When CoPdB [Fmmm] is calculated with PET-OMat-S (machine-learned potential), the formation energy is 0.0 eV per atom.

We ran optB88-vdW on rhombohedral Sn4P3 [No. 166] (remark: doubtful: it includes the strain energy of another functional's geometry) and found that its formation energy is 0.0 eV per atom.